With HSE06 on r2SCAN geometries, we obtain for an O atom (bonded to 3 Ga and 1 Zn; 2.79 Å from the defect) at an O vacancy holding one H (charge +1; as H on metal; the missing O was bonded to 1 In, 1 Ga and 1 Zn; nearest metals Ga at 2.1 Å, Zn at 2.1 Å, In at 2.7 Å, Ga at 2.7 Å and Zn at 3.1 Å) in a-In–Ga–Zn–O with cation ratio In:Ga:Zn = 1:4:1 (remark: such values missed their lab check; a learned potential made the glass; the sign means little, as η is near 1) an oxygen-17 quadrupolar coupling C_Q of 2.02 MHz.